Computed values

compound	space group	system	theory	remark	result	observed
cobalt disilicide	I4/mcm	at 1.5 GPa	GFN1-xTB (tight binding)	without LO-TO splitting	top zone-centre optical mode 378 cm^-1	-
CdInGaSe₂Te₂	C2	-	r2SCAN50+SOC	-	calculated Eg^dir 3.763 eV	-
FrOsF₆	R3̄m	ε_biax = -1% in the (101̄0) plane	HSE06 hybrid DFT	without LO-TO splitting	top zone-centre optical mode 693 cm^-1	-
Sr₂EuAl	P4mm	-	HISS	-	softest optical mode frequency at q = 0 (negative if unstable) 52.31 cm^-1	-
Mo3AsP2	R32	-	DFT (PBEsol)	-	bulk modulus B 225 GPa	-
Mn₂AuC	C2/m	-	PBEsol+SOC	-	DOS within ~0.4 eV of EF 0.609 states/eV per atom; maximum local spin moment 2.604 Bohr magnetons; highest atom-resolved orbital moment mL in absolute value 0.040 Bohr magnetons	-
InGeTe2	R-3m	-1% uniaxial strain along [1-100]	r2SCAN meta-GGA	-	mean atomic volume 28.2 Å³/atom	-
Mg₂NiN₂	C2/m	+3% biaxial strain in (001), no Poisson relaxation	PET-MAD-S 1.6 (machine-learned potential)	-	softest optical mode frequency at q = 0 (negative if unstable) 133.7 cm^-1	-
RbScC₂S₄O₂	P1̄	-	mBEEF	doubtful: it includes the strain energy of another functional's geometry	formation energy from the elements -1.16 eV per atom	-
NaCdIrH6	F-43m	-	DFT (PBEsol)	-	calculated electronic band gap 3.24 eV	-
aluminum nitride	R3m	uniaxial strain ∥ [0001]: +0.8%	DSH	-	calculated electronic band gap 6.25 eV	unstrained AlN (wurtzite, P63mc): band gap 6.0 eV (300 K)
TiCuSiP	P4/nmm	in the ZrCuSiP lattice	rMS-RPBEl	-	DOS within ~0.2 eV of EF 0.252 states/eV per atom	-